- monoclinic ordered Ta0.5Nb1.5Se in C2/m: DFT-r2SCAN elastic stiffness constant C46 -5.5 GPa
- CrCoAl12 in Amm2: DFT-r2SCAN elastic stiffness constant C11 178 GPa, elastic stiffness constant C12 55.9 GPa, elastic stiffness constant C13 76.3 GPa, elastic stiffness constant C22 249 GPa, elastic stiffness constant C23 35.7 GPa, elastic stiffness constant C33 208 GPa
- triclinic AgTiMoO6 in P1: DFT-r2SCAN elastic stiffness constant C44 60.7 GPa, elastic stiffness constant C55 37.9 GPa, elastic stiffness constant C66 35.4 GPa, elastic stiffness constant C14 -6.1 GPa, elastic stiffness constant C15 27.8 GPa, elastic stiffness constant C16 18.0 GPa
- monoclinic Gd4Al4O11 in Pm: DFT-r2SCAN elastic stiffness constant C46 0.3 GPa
- orthorhombic BaAgZn2Ga in Imm2: DFT-r2SCAN elastic stiffness constant C11 96.9 GPa, elastic stiffness constant C12 18.3 GPa, elastic stiffness constant C13 43.1 GPa, elastic stiffness constant C22 93.8 GPa, elastic stiffness constant C23 41.0 GPa, elastic stiffness constant C33 71.0 GPa
- monoclinic Ni2PdAsTe in P21/m: DFT-r2SCAN elastic stiffness constant C46 3.8 GPa
- monoclinic Cu2HgSnTe2S2 in C2: r2SCAN+rVV10 elastic stiffness constant C46 -0.4 GPa
- tetragonal ZrTaAg in P4/nmm: DFT-r2SCAN elastic stiffness constant C11 189 GPa, elastic stiffness constant C12 108 GPa, elastic stiffness constant C13 113 GPa, elastic stiffness constant C33 176 GPa, elastic stiffness constant C44 67.2 GPa, elastic stiffness constant C66 62.9 GPa